{"formula": "isolated neutral O–Fe atom pair", "case": "b = 0 trajectory on the lowest electronic state found, as a function of relative translational energy", "xc": "scalar-relativistic PBE0", "remark": "not checked against measurements", "classical turning point at 1 eV [Å]": 1.238, "classical turning point at 3 eV [Å]": 1.194, "classical turning point at 10 eV [Å]": 1.091, "classical turning point at 30 eV [Å]": 0.925, "classical turning point at 100 eV [Å]": 0.719, "classical turning point at 300 eV [Å]": 0.548}
{"formula": "wurtzite gallium nitride", "case": "F–H defect pair (F(N)–Hᵢ), charge +1, C1 symmetry, local vibrational mode: the 4th highest of 4, in a phonon gap", "xc": "DFT-r2SCAN", "remark": "its lab check passed, but had no case like this", "H→D isotope shift of the defect's harmonic vibrational frequency [cm^-1]": -10.7, "H/D wavenumber ratio in the harmonic approximation on deuteration of the defect": 1.025}
{"formula": "amorphous HfO2 with 6.7 OH per nm²", "case": "reaction O-[C3H7Cl2Si]* + HfCp(NMe2)3 → O-Hf(C5H5)(NMe2)2* + [C3H7Cl2Si]NMe2 (HfCp(NMe2)3 = (cyclopentadienyl)tris(dimethylamido)hafnium) at a full inhibitor layer of trichloro(propyl)silane (bound by Si(nPr)Cl3 + H* → SiC3H7Cl2* + HCl; 2.5 per nm²), 1.19 nm² cell, gas at 10 Pa", "xc": "transition-state theory on ωB97M-V//r²SCAN+rVV10", "remark": "not checked against measurements; from a constrained structure, not a true saddle; one patch of a glass that a learned potential made; with estimated vibrations", "log10(k/s⁻¹) from the adsorbed state at 250 °C": -26.0}
{"formula": "reaction Ru(CH3)Cp(CO)2* + O* → Ru(CH3)(CO)2* + cyclo[CH(O)CHCHCHCH]* on Ru(0001)", "xc": "optB88-vdW//rev-vdW-DF2", "remark": "this method puts whole depositions too far uphill", "ΔE_rxn (species adsorbed separately) [eV]": 0.57}
{"formula": "CH⁻ formation from HC₃N by gas-phase DEA with loss of neutral NCC", "case": "parent molecule: cyanoacetylene", "xc": "r²SCAN-D4//ωB97X-D3(BJ)", "remark": "not checked against measurements", "thermochemical onset at 0 K [eV]": 7.75}
{"formula": "the gas-phase dissociative ionization e⁻ + Si(OH)(OMe)2 → Si(OH)(OMe) + OCH3⁺ (rearranged) + 2 e⁻", "xc": "B2GP-PLYP-D3(BJ)//ωB97X-D3(BJ)", "remark": "not checked against measurements", "thermochemical onset at 0 K [eV]": 10.04}
{"formula": "gas-phase reaction SnCl3(acac) → SnCl2(acac) + Cl", "case": "acac: acetylacetonato", "xc": "a collision-limit estimate on CCSD(T)//PBE0-D3(BJ)", "remark": "not checked against measurements", "common logarithm of an upper bound on the high-pressure-limit rate constant in s⁻¹ at 200 °C": -20.3, "common logarithm of an upper bound on the high-pressure-limit rate constant in s⁻¹ at 300 °C": -13.8, "common logarithm of an upper bound on the high-pressure-limit rate constant in s⁻¹ at 400 °C": -9.2}
{"formula": "Mg_5/α-Al₂O₃(0001) (clean surface)", "case": "before reaction with the surface", "xc": "DFT-PBEsol", "remark": "the same calculation in r2SCAN+rVV10 missed its lab check", "energy of the heaped or upright form less the flat-lying form [eV]": 0.42}
{"formula": "the gas-phase dissociative ionization e⁻ + Mo(CO)2(PH3) → Mo(CO)2 + PH3⁺ + 2 e⁻", "xc": "B2GP-PLYP-D3(BJ)//ωB97X-D3(BJ)", "remark": "not checked against measurements; a ground state's spin is unsure", "thermochemical onset at 0 K [eV]": 11.87}
{"formula": "Li₂CdSn", "sg": "Fm3̄m", "xc": "DFT-PBEsol", "remark": "the lattice has imaginary phonons at 295 K in one or more functionals", "cell length a [Å]": 6.611}
{"formula": "the gas-phase dissociative ionization e⁻ + BEtCl → BEt + Cl⁺ + 2 e⁻", "xc": "PBE0-D3(BJ)//ωB97X-D3(BJ)", "remark": "not checked against measurements", "thermochemical onset at 0 K [eV]": 17.39}
{"formula": "boron nitride", "sg": "F4̄3m", "case": "shear plane (111), shear direction [112̄], remaining stresses zero", "xc": "DFT-PBEsol", "remark": "not checked against measurements", "shear strain (engineering) at peak stress [%]": 35}
{"formula": "bare TiN(100)", "case": "C atom (bonded to 3 H and N; one of 6 alike) of intact adsorbed SiH(NMe2)3, coverage 0.86 per nm²", "xc": "r²SCAN on r²SCAN+rVV10 geometries", "initial-state Bader charge of C (no core hole) [e]": 0.33, "range of initial-state C 1s core-level shifts among like atoms (max − min) [eV]": 0.38}
{"formula": "amorphous In-Ga mixed oxide with a molar In-to-Ga ratio of 1:1", "case": "Ga atom (bonded to 5 O at 1.85 to 2.01 Å), defect-free, melt-quenched sample 2", "xc": "HSE06 on r²SCAN geometries", "remark": "such values missed their lab check; a learned potential made the glass", "gallium-71 quadrupolar coupling C_Q [MHz]": -16.7}
{"formula": "dinickel silicide(101) slab", "sg": "Pnma", "case": "outer planes as cut: Ni/Ni/Si/Ni at depths of 0.0/0.1/0.3/0.6 Å, axes: 5.0 × 3.7 × 7.0 Å", "xc": "r²SCAN+rVV10//rev-vdW-DF2", "remark": "not checked against measurements", "surface energy σ (at mid-range chemical potentials) [J/m^2]": 3.09}
{"formula": "Al(CH₃CH(CH₂)CH₃)2(acac)* → Al(CH₃CH(CH₂)CH₃)2* + acac* on the Al/Ni-terminated NiAl(110) surface", "case": "acac: acetylacetonate", "xc": "harmonic transition-state theory on RPBE//rev-vdW-DF2", "remark": "only an estimate, as no saddle converged", "common logarithm of the rate constant of the back reaction in s⁻¹ per site, at 300 °C and unit coverages": 0.0, "reactive sticking coefficient at 300 °C (log10)": -26.1}